DFT results

According to GGA-PBE, a (112̄0) slab of ScAlO₃ (scandium aluminate) (space group R3c) (10.1 Å film) has a computed electronic band gap of 3.90 eV.